Calculated properties

1. amorphous InGaZnO4, Zn atom (with a share of the trapped electrons; neighbours O at 1.98, 2.01 and 2.08 Å; nearest metal In at 2.71 Å; 1.56 Å from the defect) at an O vacancy (charge 0; the missing O was bonded to 3 In and 1 Zn; nearest metals Zn at 1.6 Å, In at 2.0 Å, In at 2.3 Å, In at 2.5 Å and Zn at 3.0 Å): LAK on r2SCAN geometries (remark: such values missed their lab check; a learned potential made the glass) ⁶⁷Zn quadrupole coupling constant (C_Q) -14.5 MHz, η (EFG) 0.60